Simulation summary

With OFR2, we obtain for the neutral Lu vacancy (site 4 of 4) in Sr3Lu4O9 [R3, #146] (periodic cell with 32 atoms) a net spin moment of the cell of 3 μB and a largest spin moment on one atom of 0.373 μB.

With LDA, we obtain for the neutral Cu interstitial in ScMnF5 [C2/c, #15] (periodic cell with 28 atoms) a net spin moment of the cell of 19 μB and a largest spin moment on one atom of 4.862 μB.

Calculations on neutral Pb on the Te site (site 1 of 2) in Pb3CdSeTe3 [Pmmm, #47] (periodic cell with 32 atoms) with r2SCAN (remark: doubtful: the moment doesn't fit the electron count, so bands are partly filled on this k-mesh) yield a net spin moment of the cell of 0.999 μB and a largest spin moment on one atom of 0.202 μB.

With TASK, we obtain for Sc-site Ti in ScNi2AsO6 [R3, #146] (1 in every 4 substituted) a net spin moment of the cell of 1 μB and a largest spin moment on one atom of 1.629 μB.

With r²SCAN-L, we obtain for Si substituting for B in Be2H4BNO3F2 [R3] (1 in 4) a net spin moment of the cell of 1 μB and a largest spin moment on one atom of 0.290 μB.

Calculations on Sn-site vanadium in CdI2-type tin diselenide (11.1% V-doped) with r²SCAN+D3(BJ) yield a net spin moment of the cell of 1.083 μB and a largest spin moment on one atom of 1.531 μB.

With PBEsol, we obtain for Zn-site vanadium in rock salt zinc oxide [Fm-3m, #225] (12.5% V-doped) (remark: doubtful: the moment doesn't fit the electron count, so bands are partly filled on this k-mesh) a net spin moment of the cell of 2.76 μB and a largest spin moment on one atom of 2.182 μB.

With HSE12, we obtain for Se-site As (site 2 of 2) in Pb3SSeTe [P3m1, #156] (1 in every 6 substituted) (remark: doubtful) a net spin moment of the cell of 0.499 μB and a largest spin moment on one atom of 0.032 μB.

Calculations on the neutral Cu vacancy in a sheet of copper sulfate (CuSO4) (periodic cell with 24 atoms) with TM yield a net spin moment of the cell of 1 μB and a largest spin moment on one atom of 0.607 μB.

Calculations on P-site Sn in SrGeP2O8 [C2/m, #12] (1 in every 8 substituted) with PBEsol yield a net spin moment of the cell of 1 μB and a largest spin moment on one atom of 0.472 μB.

With mBEEF, we obtain for O-site Cl (next to 4 Mg and 2 Ni) in MgNiO2 [Pmmm, #47] (1 in every 24 substituted) (remark: doubtful) a net spin moment of the cell of 0.000 μB and a largest spin moment on one atom of 1.535 μB.

Calculations on Zn-site Ga in zinc metasilicate ilmenite (1 in every 8 substituted) with PBEsol yield a net spin moment of the cell of 0.926 μB and a largest spin moment on one atom of 0.215 μB.

Calculations on P substituting for O (site 4 of 4) in BaCaC2O6 [P21/m] (1 in 24) with r2SCAN (remark: doubtful: the cell isn't fully relaxed) yield a net spin moment of the cell of 1 μB and a largest spin moment on one atom of 0.232 μB.

Calculations on As-site W in Ge2As2Te5 [P-3m1, #164] (1 in every 8 substituted) with LDA (remark: doubtful: the moment doesn't fit the electron count, so bands are partly filled on this k-mesh) yield a net spin moment of the cell of 2.637 μB and a largest spin moment on one atom of 1.287 μB.

With r2SCAN, we obtain for the neutral Cl vacancy in RbMnCl2Br [I4/mcm, #140] (periodic cell with 30 atoms) (remark: doubtful) a net spin moment of the cell of 0.020 μB and a largest spin moment on one atom of 4.350 μB.

Calculations on the neutral Li interstitial in ferric arsenate (FeAsO4) [P-1, #2] (periodic cell with 36 atoms) with r²SCAN+rVV10 (remark: doubtful) yield a net spin moment of the cell of 0.175 μB and a largest spin moment on one atom of 3.949 μB.

With optB86b-vdW, we obtain for Au substituting for Mn (site 2 of 3) in Mn3WO6 [R3] (1 in 12) a net spin moment of the cell of 16 μB and a largest spin moment on one atom of 4.329 μB.

With EV93, we obtain for O-site C (site 3 of 4) in monocalcium aluminate (CaAl2O4) [P2_1/m, #11] (12.5% C-doped) a net spin moment of the cell of 1.999 μB and a largest spin moment on one atom of 0.742 μB.

Calculations on O-site F (site 3 of 4) in lithium tetraborate (Li2B4O7) [I4_1cd, #110] (1 in every 28 substituted) with r2SCAN yield a net spin moment of the cell of 1 μB and a largest spin moment on one atom of 0.160 μB.

Calculations on Ta-site Te in tantalum pentoxide (Ta2O5) [Cmmm, #65] (12.5% Te-doped) with r²SCANh (remark: doubtful) yield a net spin moment of the cell of 0.000 μB and a largest spin moment on one atom of 0.000 μB.

Calculations on Ru substituting for As in InAsS4 [I-4] (1 in 5) with MS0 yield a net spin moment of the cell of 0.999 μB and a largest spin moment on one atom of 0.465 μB.

With SOGGA, we obtain for the neutral Ga vacancy in GaAl3P2As2 [R3m, #160] (periodic cell with 32 atoms) (remark: doubtful: the moment doesn't fit the electron count, so bands are partly filled on this k-mesh) a net spin moment of the cell of 0.618 μB and a largest spin moment on one atom of 0.128 μB.

Calculations on Mg-site Sb in Mg2AgInS4 [I-42m, #121] (1 in every 10 substituted) with PBEsol (remark: doubtful) yield a net spin moment of the cell of 0.249 μB and a largest spin moment on one atom of 0.061 μB.

Calculations on F-site O (next to 1 Au) in CuAuF5 [C2/c, #15] (1 in every 20 substituted) with r²SCAN+D3(BJ) yield a net spin moment of the cell of 5 μB and a largest spin moment on one atom of 0.908 μB.